At the r2SCAN level, the (100) surface of ZrSiO4 [I41/amd] shows an ionisation energy of 7.73 eV.